compound; symmetry; functional; result
Hf2Si; P-62m, #189; r2SCAN meta-GGA; "unscreened plasma energy of the conduction electrons 3.07 eV; lowest of the three principal unscreened plasma energies 2.05 eV; lowest plasmon energy ħω_pl 18.06 eV; solar absorptance α_s (opaque) 45 %; visible light transmittance of a 10 nm film 19 %; hyperbolic bandwidth 0.00 eV"
Mg6Ag10Ga; P-31m; r2SCAN meta-GGA; "unscreened plasma energy of the conduction electrons 6.61 eV; lowest plasmon energy ħω_pl 8.19 eV; quasi-static Q_LSPR (−ε_1/ε_2) at 633 nm 1.3; solar absorptance α_s (opaque) 17 %; visible light transmittance of a 10 nm film 28 %; hyperbolic bandwidth 0.00 eV"
Ni6ZnIn; P4/mmm, #123; r2SCAN meta-GGA; "unscreened plasma energy of the conduction electrons 4.88 eV; quasi-static Q_LSPR (−ε_1/ε_2) at 633 nm 0.63; solar absorptance α_s (opaque) 32 %; visible light transmittance of a 10 nm film 25 %; hyperbolic bandwidth 0.00 eV; average interband ε₂ between 800 and 2500 nm 54"
ZrRh4Al5; P4/mmm, #123; r2SCAN meta-GGA; "unscreened plasma energy of the conduction electrons 3.77 eV; lowest of the three principal unscreened plasma energies 3.44 eV; lowest plasmon energy ħω_pl 19.33 eV; quasi-static Q_LSPR (−ε_1/ε_2) at 633 nm 0.21; solar absorptance α_s (opaque) 43 %; visible light transmittance of a 10 nm film 30 %"
V6GeSb; Pm-3, #200; r2SCAN meta-GGA; "unscreened plasma energy of the conduction electrons 2.87 eV; lowest plasmon energy ħω_pl 20.10 eV; quasi-static Q_LSPR (−ε_1/ε_2) at 633 nm 0.08; solar absorptance α_s (opaque) 38 %; visible light transmittance of a 10 nm film 15 %; average interband ε₂ between 800 and 2500 nm 46"
NH4AgCl3; P-4m2, #115; r2SCAN meta-GGA; "unscreened plasma energy of the conduction electrons 3.30 eV; lowest of the three principal unscreened plasma energies 3.25 eV; lowest plasmon energy ħω_pl 2.27 eV; extent of the optically clear region above the plasmon energy 3.35 eV; quasi-static Q_LSPR (−ε_1/ε_2) at 633 nm 0.71; solar absorptance α_s (opaque) 54 %"
NiRhZnSn; F-43m; r2SCAN meta-GGA; "unscreened plasma energy of the conduction electrons 6.29 eV; lowest plasmon energy ħω_pl 13.14 eV; quasi-static Q_LSPR (−ε_1/ε_2) at 633 nm 0.14; solar absorptance α_s (opaque) 42 %; visible light transmittance of a 10 nm film 40 %; average interband ε₂ between 800 and 2500 nm 9.6"
CaAg2SnSe4; Imma; r2SCAN meta-GGA; "unscreened plasma energy of the conduction electrons 2.25 eV; lowest of the three principal unscreened plasma energies 1.93 eV; lowest plasmon energy ħω_pl 15.21 eV; solar absorptance α_s (opaque) 68 %; visible light transmittance of a 10 nm film 45 %; hyperbolic bandwidth 0.00 eV"